Calculated properties

Calculations on monoclinic Au$_{3}$Cu$_{7}$ (100) (No. 12) with r2SCAN yield a surface energy γ of 1.46 J/m^2.
Calculations on cubic GeNi$_{7}$Si$_{16}$ (111) (No. 225) (non-spin-polarized) with r2SCAN yield a surface energy γ of 0.88 J/m^2.
Calculations on tetragonal As$_{4}$Si$_{3}$ (110) (No. 121) with r2SCAN+rVV10 yield a surface energy γ of 0.93 J/m^2.
Calculations on monoclinic HfNTi$_{3}$ (401) (No. 12) with r2SCAN yield a surface energy γ of 2.10 J/m^2.